{"compound": "CuAsSe2", "space_group": "Pnma", "method": "HSE12s+SOC", "computed electronic band gap [eV]": 0.99}
{"compound": "Cs3GeF7", "space_group": "P4/mbm", "system": "neutral Cs vacancy (10-fold site), 44-atom supercell, elemental reference states", "method": "hybrid DFT (HSE06)", "remark": "doubtful: it includes the strain energy of another functional's geometry", "E_f [eV]": 6.50}
{"compound": "Ti4AlSb", "space_group": "C2/m", "method": "r2SCAN+SOC", "enthalpy of formation [eV atom⁻¹]": -0.39}
{"compound": "La3MnGaS7", "space_group": "P63", "system": "Se substituting for S (site 1 of 3), 1 in 14", "method": "DFT (r2SCAN)", "remark": "not the ground state", "computed widest band gap in the vicinity of the Fermi level [eV]": 1.473, "computed electronic gap between occupied and empty levels [eV]": 1.473}
{"compound": "IrRh2In3", "space_group": "Cmmm", "method": "hybrid DFT (HSE06)", "average DOS within approximately ±0.4 eV of the Fermi level [states/eV per atom]": 0.260}
{"compound": "NbPt6Ni2", "space_group": "C2/m", "system": "(100)-oriented surface, film thickness 16.5 Å", "method": "hybrid DFT (HSE06)", "computed electronic band gap [eV]": 0.00}
{"compound": "CdHg2Te3", "space_group": "Cc", "method": "r2SCAN+D3(BJ)-ATM+SOC", "remark": "doubtful: it includes the strain energy of another functional's geometry", "enthalpy of formation [eV atom⁻¹]": -0.31}
{"compound": "TaNb2VN4", "space_group": "P3m1", "method": "DFT-PBEsol", "second-order elastic constant C33 [GPa]": 836.2, "second-order elastic constant C44 [GPa]": 237.5, "Poisson's ratio from the Hill-averaged bulk and shear moduli": 0.220, "polycrystalline longitudinal sound velocity [km/s]": 8.226, "transverse acoustic velocity v_T in polycrystalline form [km/s]": 4.926, "θ_D from the mean sound velocity [K]": 750.1}
{"compound": "TaMoS4", "space_group": "Pmma", "system": "2D sheet, 1-layer slab", "method": "HSE06+D3(BJ)", "computed electronic band gap [eV]": 0.00}
{"compound": "Na2OsRuF12", "space_group": "C2", "method": "DFT-PBEsol", "total magnetic moment per atom [μB per atom]": 0.38}
{"compound": "Ag2BiSbSe4", "space_group": "Imma", "system": "As substitutional on Se (next to 3 Ag, 1 Bi and 2 Sb), substitution level 1/16", "method": "DFT-PBEsol", "energy of substitution [eV]": 0.71}
{"compound": "WVS2Se2", "space_group": "P1", "system": "As substitutional on S (site 4 of 4), substitution level 1/8", "method": "HSE06+D3(BJ)", "remark": "doubtful: the cell isn't fully relaxed", "average DOS within approximately ±0.4 eV of the Fermi level [states/eV per atom]": 0.287}
{"compound": "Y3ScO6", "space_group": "Cmc21", "system": "Hf substitutional on Sc, substitution level 1/4", "method": "DFT-PBEsol", "total spin magnetic moment of the cell [μB]": 0.986, "largest local spin magnetic moment μ_spin [μB]": 0.082}
{"compound": "MgSiPAs", "space_group": "Cc", "system": "(010)-oriented surface, film thickness 12.4 Å", "method": "HISS", "computed electronic band gap [eV]": 1.92}
{"compound": "Sc3GaO", "space_group": "P63/mmc", "system": "neutral O vacancy, 30-atom cell", "method": "r2SCAN+rVV10", "average DOS within approximately ±0.4 eV of the Fermi level [states/eV per atom]": 0.844}
{"compound": "K2Li2ZrTe4", "space_group": "C2", "system": "Sb substitutional on Zr, substitution level 1/4", "method": "vdW-DF2", "total spin magnetic moment of the cell [μB]": 1.001, "largest local spin magnetic moment μ_spin [μB]": 0.090}